mBEEF predicts that a (100)-cut slab of BaPt4Si4 (slab thickness of about 13 Å, indexed in the ordered cell, Pt atoms nearest the surface replaced with Ir) (remark: doubtful) has a DOS near E_F (about ±0.2 eV) of 0.321 states/eV per atom.
r2SCAN predicts that Nb3W3Mo2 (Immm) has a DOS near E_F (about ±0.2 eV) of 0.461 states/eV per atom.